First-principles data

Formula; Space group; Functional; net magnetization [μ_B/atom]
BaPt2As2; I4/mmm; r²SCAN; 0.00